DFT results

crystal; space group; case; method; result
NaLa₂RuO₆; P2₁/c; -; DFT-r2SCAN; total magnetic moment per atom 0.00 μ_B/atom
In₃CrF₆; Pnnm; -; r2SCAN+U; "shear modulus G 9 GPa; Young's modulus E 24 GPa"
Cs₂CoSe₂; Ibam; -; DFT-r2SCAN; total magnetic moment per atom 0.00 μ_B/atom
MoRu₇(0001); P6̄m2; -; DFT-r2SCAN; surface energy per unit area 2.73 J/m2
W₃P(110); I4̄2m; -; DFT-r2SCAN; work function Φ 4.18 eV
Ca₃PCl₃ perovskite(310); -; -; DFT-r2SCAN; surface energy per unit area 0.56 J/m2
AcGaO3; Pm-3m; -; DFT-r2SCAN; "ρ 9.33 g/cc; ΔE vs. competing phases -43 meV atom⁻¹; cohesive energy 5.94 eV/atom"
SbAsTe3; C2/m; -; r2SCAN+rVV10; "shear modulus G 17 GPa; Young's modulus E 42 GPa"
SrIn₂O₄; Pnma; -; r2SCAN+rVV10; K0 151 GPa
Cu₂MnI₄; I4̄2m; -; DFT-r2SCAN; total magnetic moment per atom 0.00 μ_B/atom
Nb₃Co₃C(110); Fd3̄m; -; DFT-r2SCAN; surface energy per unit area 2.63 J/m2
Ti₅Ga₄; P6₃/mcm; double counting: fixed, bands: pbesol, kelvin: 600; PBEsol+DMFT at 600 K with a fixed double counting, paramagnetic; "gap in the paramagnetic DMFT spectral function 0.0 eV; DMFT mass enhancement 1.26; Sommerfeld parameter γ per f.u. in dynamical mean-field theory (DMFT) 35.0 mJ/(mol K²); maximum single-axis long-lived local moment of the paramagnetic phase from DMFT 0.34 μ_B; largest single-axis instantaneous local moment from dynamical mean-field theory 1.671 μ_B"
angelellite (Fe₄O₃(AsO₄)₂); -; -; r2SCAN+U; total magnetic moment per atom 0.00 μ_B/atom
LiCuO₂; C2/m; -; DFT-r2SCAN; "ρ 4.58 g/cc; ΔE vs. competing phases 26 meV atom⁻¹; cohesive energy 4.04 eV/atom"
Li₂(BF₄)F; I4₁/amd; -; DFT-HSE06; calculated minimum direct band gap 10.25 eV
ZrTi3; P63/mmc; (11-22) surface; DFT-r2SCAN; work function Φ 3.31 eV